[r2SCAN+rVV10] zinc-blende ZnS(110) at 1 ML H2S (one per top Zn), a third of it split into SH and H, surface Zn atom (bonded to 3 S, and to N of the adsorbate; 2.0 Å below the adsorbate-free surface's top heavy atom) beside reacted aniline (bonded to the surface, from which H2S came loose), areal coverage of 0.82 per square nanometer (remark: the surface is metastable, as it has a lower form; other products may be lower): d_min(Zn–S) = 2.26 Å, d_max(Zn–S) = 2.41 Å, d(Zn–N_ads) = 2.08 Å